Calculated properties

- Ba$_2$O$_6$PbTi (space group Amm2, No. 38), -1.5% [100] uniaxial strain: MACE-MPA-0+D3(BJ) (machine-learned potential) energy relative to the unstrained cell 1.730 meV/atom, uniaxial stress, positive in tension -2.483 GPa
- Ge5SiN8 (space group R-3m), +1.5% biaxial strain in the (11-20) plane: DFT (PBE) energy relative to the unstrained cell 7.004 meV/atom, mean in-plane stress, positive in tension 7.907 GPa